Simulation summary

Q: What does r2SCAN meta-GGA give for the cesium molybdenum fluoride Cs3Mo2F9 in No. 160?
A: The cell volume per atom is 19.4 Å3/atom.

Task: estimate the GGA-PBE result for NaSiH3 in No. 62.
Answer: computed E_gap 2.00 eV

Q: What does r²SCAN+rVV10 give for the thallium palladium bromide Tl2PdBr6 in No. 225?
A: The magnetic moment per atom is 0.00 Bohr magnetons per atom.

Task: estimate the r²SCAN+U result for the cesium niobium vanadium bromide Cs2NbVBr6 in No. 164.
Answer: ρ_calc 4.50 g/cm³ and E_hull (compound itself excluded from the hull) 45 meV atom⁻¹

Task: estimate the r²SCAN+U result for the sodium chromium fluoride Na4Cr3F12 in No. 86 (remark: the magnetic order is undecided).
Answer: magnetic moment per atom 0.53 Bohr magnetons per atom

Task: estimate the r²SCAN+U result for the vanadium fluoride V2F5 in No. 2.
Answer: cell volume per atom 12.1 Å3/atom

Task: estimate the r²SCAN+rVV10 result for the actinium tin bromide AcSn2Br7 in No. 4.
Answer: enthalpy of formation -1.40 eV atom⁻¹

Task: estimate the r²SCAN+rVV10 result for the potassium thallium bismuth chloride K2TlBiCl6 in No. 14.
Answer: magnetic moment per atom 0.00 Bohr magnetons per atom